DFT results

compound, symmetry, case, theory, remark, result
a-In–Ga–Zn–O with cation ratio In:Ga:Zn = 4:1:1, -, "O atom (bonded to 2 In and 1 Ga; 3.90 Å from the defect) at interstitial H (charge -1; as a hydroxyl; nearest metals In at 2.6 Å, In at 2.7 Å, In at 2.8 Å, Zn at 3.2 Å and In at 3.2 Å)", r²SCAN, "not checked against measurements; a learned potential made the glass; it may ionize in a larger cell; metals trap two of the electrons, and in HSE06 such forms are almost never as stable as charge +1; without the cell's charged background, about 0.2 eV higher per unit of positive charge; with the core hole its sign may differ", initial-state O 1s core-level binding energy shift relative to the O average in the defect-free film -0.20 eV; initial-state O 1s core-level binding energy shift relative to the same atom in the defect-free structure -0.04 eV
wurtzite aluminum nitride, No. 186, "Sc substitutional on Al next to a N interstitial, charge 0, Cs symmetry, atom: the defect's N, with 1 N, 2 Al and 1 Sc as neighbours", r²SCAN, -, "largest eigenvalue of the on-site force-constant matrix (all other atoms held fixed) 51.6 eV/Å²; on-site IFC (intermediate axis, other atoms fixed) 15.3 eV/Å²; on-site force constant along the softest direction (all other atoms fixed) 9.96 eV/Å²"
amorphous In-Ga-Zn oxide (In:Ga:Zn = 1:2:1), -, "O atom (bonded to 2 Ga and 1 Zn at 1.82 to 1.97 Å), defect-free, quenched sample 6", r²SCAN, such values missed their lab check; a learned potential made the glass, ¹⁷O QCC (C_Q) -4.12 MHz; ηQ 0.85
"fluorinated α-Al2O3(0001), with 10.2 F per nm²", -, "reaction Al* + 3 F* + Hacnac(g) → Al vacancy + AlF2(acnac)(g) + HF(g) (acnac = 4-iminopent-2-en-2-olate) at a top Al atom (originally bonded to 3 F and 3 O), in a rebuilt form of the surface, 1.37 nm² cell", RPBE//r2SCAN+rVV10, "r2SCAN+rVV10 missed its lab check on which materials etch; the surface has many rebuilt forms, and lower ones may exist", overall reaction energy per removed atom 1.99 eV